orthorhombic CdHgPCl (Pmm2, no. 25) (ε_biax = -2.4% in the (010) plane) was studied in DFT (PBE), where its longest distance from Hg to its first shell of neighbours equals 2.445 Å and its strain normal to the (010) plane equals 0.907 %.